Computed values

Calculations on cubic HNa in Fm-3m with DFT-r2SCAN yield a net moment of 0.00 μB per atom.
With r2SCAN+rVV10, we obtain for orthorhombic Br3Cs2Na in Pmmm an energy of formation of -1.91 eV per atom.
Calculations on rhombohedral BiHf2NaO6 in R3 with DFT-HSE06 yield an energy of formation of -2.68 eV per atom.
Calculations on orthorhombic As2LaNaRb2 in Ibam with DFT-r2SCAN yield an energy of formation of -0.89 eV per atom.
With r2SCAN+D4, we obtain for monoclinic ClH2I3O in P21 a calculated band gap of 1.50 eV.
Calculations on antifluorite Na2Se with DFT-HSE06 yield a net moment of 0.00 μB per atom.
Experiment gives SiO2 (amorphous, fused silica) a band gap of 9.0 eV (298 K). Calculations on SiO2 in P3121 with DFT-r2SCAN yield a calculated band gap of 6.55 eV.
With a study of an altermagnet's splitting in HSE06 (with r2SCAN+U's k-mesh correction), we obtain for monoclinic Cl6FeLiMn in C2 a mean altermagnetic splitting in HSE06 of 0.042 eV.
With HSEsol, we obtain for tetragonal Au5Cs4Rb in P4/m a calculated band gap of 0.85 eV.
With DFT-r2SCAN, we obtain for monoclinic FGd2NO in P2/m a density of 8.31 g/cm³, an energy above competing phases of 103 meV/atom and a cohesive energy of 6.38 eV/atom.
Calculations on trigonal As2CeLi3 in P-3m1 with DFT-r2SCAN yield a calculated least direct gap of 0.36 eV.
With r2SCAN+rVV10, we obtain for SrCaP2Se6 in R3 a net moment of 0.00 μB per atom.
With DFT-r2SCAN, we obtain for cubic O6Rb2TcU in Fm-3m a density of 7.08 g/cm³, an energy above competing phases of 28 meV/atom and a cohesive energy of 5.49 eV/atom.
With DFT-PBE, we obtain for Zr2BSe in P63/mmc (no spin) a volume of 17.6 Å³ per atom.
Calculations on hexagonal AgNTi2 in P63/mmc with DFT-r2SCAN yield a volume of 13.5 Å³ per atom.
With r2SCAN+rVV10, we obtain for rhombohedral ClZr in R-3m a density of 4.66 g/cm³, an energy above competing phases of -57 meV/atom, a cohesive energy of 5.23 eV/atom and a states at Fermi level of 0.23 per eV per atom.
Calculations on monoclinic CI5Y4 in C2/m with r2SCAN+D4 yield a volume of 30.8 Å³ per atom.
With DFT-PBE, we obtain for hexagonal B10Nb2Tb3 in P6/mmm (no spin) an energy of formation of -0.70 eV per atom.
With r2SCAN+rVV10, we obtain for rhombohedral BiCl6Lu in R-3 a density of 4.56 g/cm³, an energy above competing phases of 17 meV/atom and a cohesive energy of 3.78 eV/atom.
Calculations on trigonal GaITh in P-3m1 with r2SCAN+rVV10 yield a volume of 30.1 Å³ per atom.
Calculations on NaPd2AlO6 in C2 with r2SCAN+rVV10 yield a net moment of 0.00 μB per atom.
Calculations on orthorhombic BaBiClO2 in Cmcm with r2SCANh yield an energy of formation of -2.23 eV per atom.
Calculations on monoclinic Cl7LaSr2 in P21/m with r2SCAN+rVV10 yield a net moment of 0.00 μB per atom.
With DFT-PBE, we obtain for orthorhombic B2NiTa in Pnma a net moment of 0.00 μB per atom.
With DFT-PBE, we obtain for orthorhombic BReTa in Cmcm a calculated band gap of 0.00 eV.
Calculations on monoclinic Co2Ni2O5 in C2/m with r2SCAN+U yield a volume of 9.9 Å³ per atom.
Calculations on hexagonal GeNi in P63/mmc with DFT-r2SCAN yield a shear modulus of 57 GPa and a Young's modulus of 152 GPa.
Calculations on orthorhombic AgCsNd2Te4 in Cmcm with DFT-PBE (remark: 4f levels left out) yield a calculated band gap of 0.83 eV.
Calculations on tetragonal NaRbTe in P4/nmm with DFT-r2SCAN yield a net moment of 0.00 μB per atom.
With DFT-HSE06, we obtain for LaSb3F12 in Cm a calculated least direct gap of 6.54 eV.
Calculations on tetragonal LaRh2Si2 in I4/mmm with DFT-r2SCAN yield a density of 7.55 g/cm³, an energy above competing phases of -61 meV/atom, a cohesive energy of 5.96 eV/atom and a states at Fermi level of 0.50 per eV per atom.
With DFT-r2SCAN, we obtain for triclinic CoCrO7V in P1 a net moment of 0.00 μB per atom.